Calculated properties

Calculations on polar orthorhombic (Pca21) ZrO2 with Y on 12.5% of the cation sites and compensating vacancies on 3.12% of the O sites ((001) film at 0% biaxial strain, one quasi-random Zr28Y4O62 cell, uniform polarization reversal through the tetragonal structure) with HSE06 on r²SCAN+rVV10 geometries (remark: not checked against measurements; a more distorted form of the stress-free polar phase is lower; the tetragonal structure is distorted; the reversed state isn't stable) yield an Eb to reach the tetragonal phase of 10.4 meV per formula unit.